## Al$_{2}$Ga$_{2}$W$_{2}$Si (space group C2/m, no. 12), (001) facet
DFT-r2SCAN results
E$_{surf}$: 1.68 J/m²

## SnCr$_{2}$Te$_{5}$ (space group P3, no. 143)
r2SCAN+rVV10 results
enthalpy of formation: -0.34 eV/atom